DFT results

According to DFT-PBEsol, SrMgAg (Pnma) has an enthalpy of formation of -0.24 eV/atom.

According to DFT-PBEsol, ZnMgCd2STe3 (Cm) has an enthalpy of formation of -0.53 eV/atom.

At the DFT (LDA) level, calcium gallium tin oxide (CaGa2SnO6) (R-3) shows an enthalpy of formation of -2.28 eV/atom.

At the PET-OMAD-S (machine-learned potential) level, LaRhGa3 (I4mm) shows an enthalpy of formation of -0.71 eV/atom.

At the DFT-PBEsol level, Ti2Ga3 intermetallic (P4/m) shows an enthalpy of formation of -0.52 eV/atom.

At the r²SCAN+SOC level, W5Ag3 (Immm) shows an enthalpy of formation of 0.70 eV/atom.

At the r²SCAN+rVV10 level, Ni2Cu7 (P-62m) (remark: doubtful: it includes the strain energy of another functional's geometry) shows an enthalpy of formation of 0.08 eV/atom.

According to SevenNet-l3i5 (machine-learned potential), Ni3PdAu2Zn2 intermetallic (Fmmm) has an enthalpy of formation of -0.16 eV/atom.

According to r²SCAN+rVV10, Al2In4B2Sb5As3 (Imm2) (remark: doubtful: it includes the strain energy of another functional's geometry) has an enthalpy of formation of 0.07 eV/atom.

According to MS-B86bl, Fe5Pt4 (I4/mmm) (remark: doubtful: it includes the strain energy of another functional's geometry) has an enthalpy of formation of -0.22 eV/atom.

According to rVV10, a two-dimensional (2D) nanosheet of cobalt nickel telluride (Co2NiTe6) (P-31m) (1-layer) has an enthalpy of formation of 0.02 eV/atom.

According to HSE06+D3(BJ), MoTaS2Se2 (P2/m) (remark: doubtful: it includes the strain energy of another functional's geometry) has an enthalpy of formation of -0.96 eV/atom.

According to DFT (r2SCAN), Rh2Co5RuNi4 intermetallic (Cm) has an enthalpy of formation of 0.03 eV/atom.

According to DFT-PBEsol, Cd2Si2SbAs3 (C2) has an enthalpy of formation of -0.04 eV/atom.

At the DFT (LDA) level, K3ScH2F4 (C2/m) (remark: doubtful: it includes the strain energy of another functional's geometry) shows an enthalpy of formation of -2.59 eV/atom.

According to DFT (r2SCAN), strontium calcium nickel silicide (Sr5CaNi3Si9) (Amm2) has an enthalpy of formation of -0.53 eV/atom.